DFT results

RhSi (rhodium monosilicide) (Pnma, No. 62), Pd in solid solution, chemical potentials bounded by the elemental phases or spontaneous vacancy formation, competing compounds not considered
functional: RPBE on r²SCAN geometries
remark: not checked against measurements
activation energy for interstitial diffusion at equilibrium under Rh-rich conditions, referenced to the most stable site: 2.75 eV
activation energy for interstitial diffusion at equilibrium under Si-rich conditions, referenced to the most stable site: 4.33 eV

MoP (molybdenum monophosphide) (P-6m2, No. 187), Os in solid solution, chemical potentials bounded by the elemental phases or spontaneous vacancy formation, competing compounds not considered
functional: optB86b-vdW on r²SCAN geometries
remark: not checked against measurements
activation energy for interstitial diffusion at equilibrium under Mo-rich conditions, referenced to the most stable site: 6.37 eV
activation energy for interstitial diffusion at equilibrium under P-rich conditions, referenced to the most stable site: 7.74 eV

Mo3Si (trimolybdenum silicide) (Pm-3n, No. 223), Sb in solid solution, chemical potentials bounded by the elemental phases or spontaneous vacancy formation, competing compounds not considered
functional: PBEsol on r²SCAN geometries
remark: not checked against measurements
activation energy for interstitial diffusion at equilibrium under Mo-rich conditions, referenced to the most stable site: 10.18 eV
activation energy for interstitial diffusion at equilibrium under Si-rich conditions, referenced to the most stable site: 8.70 eV

IrSi (iridium monosilicide) (Pnma, No. 62), Ru in solid solution, chemical potentials bounded by the elemental phases or spontaneous vacancy formation, competing compounds not considered
functional: r²SCAN
remark: not checked against measurements
activation energy for interstitial diffusion at equilibrium under Ir-rich conditions, referenced to the most stable site: 3.80 eV
activation energy for interstitial diffusion at equilibrium under Si-rich conditions, referenced to the most stable site: 5.26 eV

Nb2N (niobium subnitride) (P-31m, No. 162), Pd in solid solution, chemical potentials bounded by the elemental phases or spontaneous vacancy formation, competing compounds not considered
functional: r²SCAN
remark: not checked against measurements; a lower, disordered structure isn't counted; this route is in doubt
activation energy for interstitial diffusion at equilibrium under Nb-rich conditions, referenced to the most stable site: 3.98 eV
activation energy for interstitial diffusion at equilibrium under N-rich conditions, referenced to the most stable site: 5.56 eV

CoSi2 (cobalt disilicide) (Fm-3m, No. 225), Cd in solid solution, chemical potentials bounded by the elemental phases or spontaneous vacancy formation, competing compounds not considered
functional: PBEsol on r²SCAN geometries
remark: not checked against measurements
activation energy for interstitial diffusion at equilibrium under Co-rich conditions, referenced to the most stable site: 4.08 eV
activation energy for interstitial diffusion at equilibrium under Si-rich conditions, referenced to the most stable site: 3.68 eV

TiB2 (P6/mmm), dissolved Cr, rich limits set by the pure elements or spontaneous vacancies, ignoring other compounds
functional: RPBE on r²SCAN geometries
remark: not checked against measurements; may not be converged with the cell's size; this route is in doubt
activation energy for interstitial diffusion at equilibrium under Ti-rich conditions, referenced to the most stable site: 7.26 eV
activation energy for interstitial diffusion at equilibrium under B-rich conditions, referenced to the most stable site: 10.37 eV

MoC (molybdenum monocarbide) (P-6m2, No. 187), Ag in solid solution, chemical potentials bounded by the elemental phases or spontaneous vacancy formation, competing compounds not considered
functional: r²SCAN
remark: not checked against measurements
activation energy for interstitial diffusion at equilibrium under Mo-rich conditions, referenced to the most stable site: 8.26 eV
activation energy for interstitial diffusion at equilibrium under C-rich conditions, referenced to the most stable site: 8.69 eV

WN (Pm-3m), dissolved Sc, rich limits set by the pure elements or spontaneous vacancies, ignoring other compounds
functional: r²SCAN
remark: not checked against measurements; this route is in doubt
activation energy for interstitial diffusion at equilibrium under W-rich conditions, referenced to the most stable site: 7.39 eV
activation energy for interstitial diffusion at equilibrium under N-rich conditions, referenced to the most stable site: 7.39 eV

Mo2C (molybdenum hemicarbide) (Pbcn, No. 60), Si in solid solution, chemical potentials bounded by the elemental phases or spontaneous vacancy formation, competing compounds not considered
functional: RPBE on r²SCAN geometries
remark: not checked against measurements
activation energy for interstitial diffusion at equilibrium under Mo-rich conditions, referenced to the most stable site: 3.07 eV
activation energy for interstitial diffusion at equilibrium under C-rich conditions, referenced to the most stable site: 3.34 eV

NbN (P-6m2), dissolved Li, rich limits set by the pure elements or spontaneous vacancies, ignoring other compounds
functional: RPBE on r²SCAN geometries
remark: not checked against measurements
activation energy for interstitial diffusion at equilibrium under Nb-rich conditions, referenced to the most stable site: 5.45 eV
activation energy for interstitial diffusion at equilibrium under N-rich conditions, referenced to the most stable site: 7.36 eV

RuSi (ruthenium monosilicide) (Pm-3m, No. 221), Cd in solid solution, chemical potentials bounded by the elemental phases or spontaneous vacancy formation, competing compounds not considered
functional: RPBE on r²SCAN geometries
remark: not checked against measurements; this route is in doubt
activation energy for interstitial diffusion at equilibrium under Ru-rich conditions, referenced to the most stable site: 8.65 eV
activation energy for interstitial diffusion at equilibrium under Si-rich conditions, referenced to the most stable site: 8.17 eV

HfC (Fm-3m), dissolved Sb, rich limits set by the pure elements or spontaneous vacancies, ignoring other compounds
functional: PBEsol on r²SCAN geometries
remark: not checked against measurements
activation energy for interstitial diffusion at equilibrium under Hf-rich conditions, referenced to the most stable site: 9.40 eV
activation energy for interstitial diffusion at equilibrium under C-rich conditions, referenced to the most stable site: 9.45 eV

TaN (P-6m2), dissolved Cd, rich limits set by the pure elements or spontaneous vacancies, ignoring other compounds
functional: optB86b-vdW on r²SCAN geometries
remark: not checked against measurements; a structure wasn't relaxed in its final electronic state; a lower, disordered structure isn't counted; this route is in doubt
activation energy for interstitial diffusion at equilibrium under Ta-rich conditions, referenced to the most stable site: 11.91 eV
activation energy for interstitial diffusion at equilibrium under N-rich conditions, referenced to the most stable site: 14.57 eV

Zr (zirconium) (P6_3/mmc, No. 194), Pd in solid solution
functional: RPBE on r²SCAN geometries
remark: the same calculation in r2SCAN missed its lab check
activation energy for interstitial diffusion at equilibrium, referenced to the most stable site: 1.63 eV

Ta2N (tantalum heminitride) (P-31m, No. 162), Os in solid solution, chemical potentials bounded by the elemental phases or spontaneous vacancy formation, competing compounds not considered
functional: r²SCAN
remark: not checked against measurements
activation energy for interstitial diffusion at equilibrium under Ta-rich conditions, referenced to the most stable site: 5.59 eV
activation energy for interstitial diffusion at equilibrium under N-rich conditions, referenced to the most stable site: 7.13 eV